First-principles data

free-standing HfO2 slab (parent phase: tetragonal P42/nmc, orientation: (101), cation layers: 5), indices referred to a 3.6 × 3.6 × 5.2 Å cell, 1 O adsorbed as peroxide per 45 Å² surface cell on each side by PBEsol on r2SCAN+rVV10 geometries (remark: not checked against measurements; the bare film is only metastable) => energy change from the bare film (per O added as a peroxide, taking up O2, negative if favorable) -0.225 eV